Computed values

At the HSE06 ΔSCF on r2SCAN+rVV10 geometries level, a surface Hf atom (bonded to 7 O and H; 3.7 Å below the adsorbate-free surface's top heavy atom) beside intact adsorbed AlHMe2 on a-HfO2 (6.7 OH/nm²) (at a coverage of 0.84/nm²) (remark: its lab check passed, but had no case like this; one small patch, and a learned potential made the glass; its calibration, in a metal, may not carry over; less sure for a transition metal in a compound) shows a binding energy Eb of the hafnium 4f7/2 level with respect to the vacuum level of the surface without adsorbates (calibrated to one measured line) of 20.83 eV.
According to HSE, the Na interstitial adjacent to a C substitutional on Si (Na_i–C_Si) in low quartz (silicon(IV) oxide) (lowest formation energy configuration for each q) (remark: the supercell may bias an open shell's anisotropy; not checked against measurements) has a thermodynamic transition level ε(+1/0) relative to the valence band maximum at a hydrostatic volumetric strain of -1.5% of 5.641 eV, a thermodynamic transition level ε(+1/0) relative to the valence band maximum at a hydrostatic volumetric strain of +1.5% of 5.419 eV, a defect level E(+1/0) − Ev, (001) biaxial strain of -2% of 5.814 eV, a defect level E(+1/0) − Ev, (001) biaxial strain of +2% of 5.206 eV, a CTL (+1/0) from the valence band edge at -1% strain, [100] uniaxial loading, most favourable orientation of 5.635 eV and a CTL (+1/0) from the valence band edge at +1% strain, [100] uniaxial loading, most favourable orientation of 5.458 eV.
According to r²SCAN, an O atom (bonded to 1 In, 1 Ga and 1 Zn; 3.19 Å from the defect) at an O vacancy (charge +2; the missing O was bonded to 1 In, 1 Ga and 2 Zn; nearest metals In at 2.2 Å, Zn at 2.3 Å, Ga at 2.5 Å, Zn at 2.6 Å and In at 3.6 Å) in amorphous In-Ga-Zn oxide (In:Ga:Zn = 3:2:1) (remark: such values missed their lab check; a learned potential made the glass; includes a lasting rearrangement of the glass; the sign means little, as η is near 1) has a ¹⁷O quadrupolar coupling constant C_Q of 4.83 MHz and an asymmetry parameter of the nuclear quadrupole interaction of 0.91.
According to r2SCAN+rVV10//rev-vdW-DF2, the reaction Si3H8* → SiH3SiHSiH3* + H* on Si-terminated C54-TiSi2(111) precovered with 3.9 (Cp) per nm² (slab area 1.82 × 10⁻¹⁴ cm² per cell) (remark: the same calculation in rev-vdW-DF2 missed its lab check on clean surfaces' barriers; the layer has a lower arrangement that the search missed; the surface itself rearranges; the layer rearranges into a higher form than its reference, and a lower one may exist; the barrier may be too low, as DFT didn't follow the whole path) has an apparent activation energy relative to the gas-phase reactant of 1.73 eV.
At the r2SCAN on HSE06 geometries level, Se on P's site next to a vacancy of P in zinc-blende InP [F-43m] (charge +1, spin 1/2, about C1 symmetry, nucleus: P with 4 In at 2.55 to 2.56 Å, 2.55 Å from the atom with the most spin) (remark: this charge is never the stable one) shows a site spin magnetisation (Voronoi-cell integration) of 0.074 electrons.
At the RPBE on r2SCAN geometries level, Sn on Ru's site in amorphous Ru50Zr50 (mean over sites) (remark: not checked against measurements; a learned potential made the glass) shows an energy of substitution with Sn and Ru chemical potentials taken from the bulk elements of -0.08 eV.
According to r²SCAN, DB_Si (back-bonded to 1 Ge + 1 O + 1 Si) in the near-interface region of SiO2/Si0.5Ge0.5(001) with Si0.5Ge0.5 strained in plane to Si (0.7 Å into the Si0.5Ge0.5 from interface 2, total charge 0, reaction: Si• + HF → Si-F + H) (remark: one path at one site in one model; the released atom ends up bonded, not free; an end point may not be fully relaxed; more than one step, with one saddle converged; the path dips below its end; not checked against measurements) has an Ea,rev of 1.23 eV.
According to r2SCAN-D4/SMD//B3LYP-D4, rupture of the silicon–oxygen bond of the low-k organosilicate model compound Si(CH3)(OH)2-OSiH3 by the HF2⁻ anion in an aqueous medium (4 extra explicit H2O, [etchant] = 1 M, associative pathway) (remark: this method missed its lab check) has a relative Gibbs energy of the pre-reactive complex (25 °C, separated reactants as zero) of 6.5 kJ mol⁻¹, a Gibbs free energy of the first transition state (Si-F bond formation) relative to the separated reactants at 25 °C of 48.3 kJ mol⁻¹, a relative Gibbs energy of the intermediate adduct (25 °C, separated reactants taken as zero) of 41.1 kJ mol⁻¹, a Gibbs free energy ΔG at 25 °C of the second transition state, in which the Si–O bond breaks and H is transferred, referenced to infinitely separated reactants of 45.9 kJ mol⁻¹ and a Gibbs free energy of the product complex relative to the separated reactants at 25 °C of 8.5 kJ mol⁻¹.
At the PBEsol on HSE06 geometries level, F on O's site next to Li on Ga's site in beta-Ga2O3 [C2/m] (charge 0, spin 1/2, on the Ga site with 4 O at a mean 1.84 Å and the O site with 3 Ga at a mean 1.91 Å, about C1 symmetry, nucleus: F with 1 Li at 1.93 Å and 2 Ga at 2.02 to 2.03 Å, part of the defect, 3.01 Å from the atom with the most spin) (remark: in a test radical the isotropic part was over 25% off the all-electron value) shows an a_iso(¹⁹F) of -2.59 MHz and an axial component b of the fluorine-19 hyperfine interaction (A∥ = a_iso + 2b) of 3.98 MHz.
At the rev-vdW-DF2 level, CH3O-covered Co/Si-terminated CoSi2(110) (slab area 1.21 × 10⁻¹⁴ cm² per cell) (remark: the surface itself rearranges; at best metastable in rev-vdW-DF2; lies above a mixture of thinner and denser layers in rev-vdW-DF2) shows a φ (coverage 11.5 nm⁻²) of 2.85 eV and a mean Bader partial charge summed over each adsorbate, at 11.5 adsorbates per square nanometer of -0.80 e.
At the HSE level, interstitial H near the interface of pseudomorphic Si on Si0.75Ge0.25(001) (4.1 Å into the Si from interface 1, bonded to 2 Si at charge +1, bonded to 1 Si at charge -1) (remark: one site in one model; a metastable level; this method missed its lab check) shows a vertical transition level relative to the valence band maximum of Si0.75Ge0.25, q = 0 → +1 of 0.64 eV, an energy gained by relaxing the defect in charge state +1 from the geometry of charge state 0 of 0.05 eV and a ΔQ (+1/0) of 0.8 amu^½ Å.
At the r²SCAN level, Ti on In's site next to Zn on In's site in bixbyite In2O3 [Ia-3] (charge 0, on the In site with 6 O at 2.18 Å and the In site with 6 O at 2.13 to 2.23 Å, atom: Ti with 6 O at 1.86 to 2.14 Å, part of the defect) shows a net Bader charge on Ti in the ground state of 2.33 e.
According to r²SCAN, Ti diffusing interstitially in niobium subnitride (Nb2N) [P-31m] has a Bader charge on Ti at the saddle point of 0.57 e, a m_Ti at the TS of 0 Bohr magnetons, a V_rel (saddle point) of 17.1 Å^3, a shortest Ti-N interatomic distance at the saddle point of 2.12 Å and a shortest Ti-Nb interatomic distance at the saddle point of 2.19 Å.
According to r²SCAN, interstitial Ga atom in the vicinity of the a-HfO2/a-InGaZn4O7 interface (6.8 Å into the amorphous InGaZn4O7 from interface 1, bonded to 5 O at charge +3, Fermi level at the VBM of amorphous InGaZn4O7, against α-Ga) (remark: one site in one model; includes a wider rearrangement of the stack; the defect moves or rebonds away from this site; not converged with the cell's size; not checked against measurements) has a ΔHf (q = +3) of -5.35 eV.
According to r²SCAN, Na on C's site in C [Fd-3m] (net spin 0 μB at charge +1 and 1 μB at charge 0, in a metastable form at charge 0) (remark: the spin is unsure; may be a broken-symmetry spin state; such barriers missed their lab check, and real ones can be far lower) has a nonradiative hole capture barrier in the Marcus approximation, charge state 0 before capture of 2.24 eV.
According to r2SCAN+rVV10 on rescaled rev-vdW-DF2 geometries, a single Rh-for-Co substitution 4.1 Å under the mixed Al–Co termination of CoAl(110) (remark: the same calculation in rev-vdW-DF2 missed its lab check on pure metals; the slab may have a lower magnetic state) has an energy to replace one cobalt atom with rhodium, using solid rhodium and ferromagnetic solid cobalt as reservoirs of -0.99 eV.
According to GGA-PBEsol, a single carbon atom on the (0001) face of zinc (remark: the same calculation in r2SCAN+rVV10 missed its lab check on barriers; the adatom is partly embedded, or the surface buckles under it) has a hopping diffusion barrier E_hop along the lowest-barrier direction of 0.475 eV.
At the transition-state theory with Eckart tunneling on PW6B95-D3(BJ)//ωB97X-D3(BJ) level, Co(CH2CHCH2)(CO)2 + N2O → CoO(CH2CHCH2)(CO)2 + N2 (O transfer, gas phase) (remark: the same calculation in ωB97M-V missed its lab check on rates; needs a change of spin, so may be far slower; another path, which needs no crossing of spins, may set the rate; a far lower saddle may exist) shows a base-10 logarithm of the bimolecular rate constant in cm³ molecule⁻¹ s⁻¹ for the triplet path at 100 °C in the high-pressure limit of -28.9, a base-10 logarithm of the bimolecular rate constant in cm³ molecule⁻¹ s⁻¹ for the triplet path at 200 °C in the high-pressure limit of -25.4, a base-10 logarithm of the bimolecular rate constant in cm³ molecule⁻¹ s⁻¹ for the triplet path at 300 °C in the high-pressure limit of -23.1 and a base-10 logarithm of the bimolecular rate constant in cm³ molecule⁻¹ s⁻¹ for the triplet path at 400 °C in the high-pressure limit of -21.4.
According to B2GP-PLYP-D3(BJ)//ωB97X-D3(BJ), the gas-phase dissociative ionization e⁻ + FeCpMe(CO)2 → FeMe(CO)2⁺ + Cp + 2 e⁻ (remark: not checked against measurements; a ground state's spin is unsure) has a thermochemical threshold Eth(0 K) of 11.79 eV.
At the transition-state theory on r2SCAN+rVV10 level, the etch step (*Si)2SiBr2 → the surface without it + SiBr2(g) (SiBr2 leaving; once the site has reacted with 1 HBr) on Si(111):H (1 H per top Si) (simulation box with 1.15 nm² in-plane area) (remark: this method missed its lab check on barriers; the products lie above the transition state; the saddle may be that of another motion) shows a lg(k/s⁻¹) for surmounting the energy barrier at 25 °C of -30.1, a lg(k/s⁻¹) for surmounting the energy barrier at 250 °C of -10.9 and a lg(k/s⁻¹) for surmounting the energy barrier at 600 °C of -0.6.
At the r2SCAN on r2SCAN+rVV10 geometries level, a surface O atom (bonded to 2 H and 3 Mg; donating an H bond to F, donating an H bond to O; 0.2 Å above the adsorbate-free surface's top heavy atom) beside intact adsorbed WF6 on hydroxylated MgO(111) substrate with 13.1 × 10¹⁴ bridging OH groups/cm² (at a coverage of 1.09/nm²) (remark: at best metastable, as a reacted form is lower; a bond of the surface opens) shows an O Bader charge (ground state) of -1.43 e and a q_Bader(O) with the core hole (hole charge included) of -0.90 e.
At the PBEsol on HSE06 geometries level, the H interstitial adjacent to a Sr substitutional on La (H_i–Sr_La) in hexagonal lanthanum(III) oxide (charge -1, spin 1/2, about Cs symmetry, nucleus: O with 3 La at 2.32 to 2.34 Å, 1 H at 2.47 Å and 1 Sr at 2.58 Å, 2.47 Å from the atom with the most spin) (remark: this charge is never the stable one) shows an isotropic part of the ¹⁷O hyperfine tensor of -8.08 MHz, an A_dip(¹⁷O) (A∥ = A_iso + 2A_dip) of -10.8 MHz, a ¹⁷O nuclear quadrupole coupling e²Qq/h of -0.81 MHz and a site spin magnetisation (Voronoi-cell integration) of 0.066 electrons.
At the HSE06 on r2SCAN geometries level, an In atom (bonded to 5 O; 3.64 Å from the defect) at interstitial H (charge -1; as H on metal; nearest metals Ga at 1.7 Å, In at 1.9 Å, Zn at 2.8 Å, Zn at 2.9 Å and Zn at 3.2 Å) in amorphous indium gallium zinc oxide with an atomic ratio of In:Ga:Zn = 1:1:2 (remark: such values missed their lab check, which had only other elements; a learned potential made the glass; usually not the lowest form at this charge) shows a ¹¹⁵In quadrupolar coupling constant C_Q of 274 MHz.
At the r²SCAN level, interstitial H in amorphous In-Al oxide (In:Al = 2:1) (mean over sites) (remark: a learned potential made the glass; not checked against measurements; the RPA puts such levels lower in energy) shows an E_CBM − ε(+1/-1) (hydride only for q = -1) of -0.92 eV.